ZnMgO2 in P3m1
functional: LDA+U
remark: doubtful: it includes the strain energy of another functional's geometry
E − E(Cm): -1.47 meV per atom

K2TaNbO6 in Fm-3m
functional: BEEF-vdW
E − E(Cm): 11.86 meV per atom

AlSb in Cmcm
functional: PET-OMAD-S (machine-learned potential)
E − E(Cm): -144.1 meV per atom

SrSnSe2 in P4/mmm
functional: RPA@r²SCAN
E − E(Cm): 10.23 meV per atom